DFT results

monoclinic AlHF2 [C2/c, no. 15] / GW (G₀W₀@PBEsol) / theoretical band gap 9.56 eV
rhombohedral Sr2CN2O [R-3m, no. 166] / MS1 / energy of formation -1.51 eV per atom
monoclinic ZrTa2VSi2 [Cm, no. 8] / r²SCAN (remark: doubtful) / Drude plasma energy (mean over directions) 3.618 eV
orthorhombic BaCaPd2Al4 [Amm2, no. 38] / BEEF-vdW / energy of formation -0.55 eV per atom
orthorhombic Ge2Sn3Si2C [Amm2, no. 38] / PET-MAD-S 1.6 (machine-learned potential) (remark: doubtful: the cell and its end members may not have kept one structure) / energy of mixing from Ge2Si5C and Ge2Sn5C in the Amm2 structure 140.9 meV/atom
Nb2RuCu [Fm-3m] / PET-OMat-S (machine-learned potential) (remark: without LO-TO splitting) / top optical phonon 173 cm⁻¹
monoclinic SrNb2O6 [C2/m, no. 12] / HSE06 / elastic Debye temperature 439.5 K
tetragonal Ti4PtAg [P4/mmm, no. 123] / LDA / density of states within about 0.2 eV of the Fermi level 0.608 states/eV per atom
MgGaAlSe2STe [P1] / N12 / highest zone-centre vibration of the computed cell 414.7 cm⁻¹ / energy of mixing from MgGaAlSe3Te and MgGaAlS3Te in the P1 structure 2.454 meV/atom
orthorhombic Hf2N2S [Immm, no. 71], using the Hf2N2Se cell parameters / TASK / theoretical smallest direct gap 2.993 eV
orthorhombic InGa3Al2Sb6 [C222, no. 21] / PET-OMAD-S+D3(BJ) (machine-learned potential) (remark: without LO-TO splitting) / top optical phonon 318 cm⁻¹
tetragonal TiRuCN [I-4m2, no. 119] / BLYP / density of states within about 0.2 eV of the Fermi level 0.716 states/eV per atom